Rh(PF3)3 adsorbed on the Rh(111) surface
functional: rev-vdW-DF2
remark: a bond is so stretched that an adsorbate may be little more than its pieces; some starts fell apart, so it may be short-lived
shortest bond from adsorbate Rh to surface Rh: 2.46 Å
shortest bond from adsorbate P to surface Rh: 2.16 Å
longest Rh-P bond length within the adsorbate: 2.39 Å
longest F-P bond length within the adsorbate: 1.65 Å

RhF5 on Al/Rh-terminated RhAl(110)
functional: rev-vdW-DF2
shortest bond from adsorbate Rh to surface Rh: 2.51 Å
shortest bond from adsorbate F to surface Al: 1.75 Å
longest Rh-F bond length within the adsorbate: 2.34 Å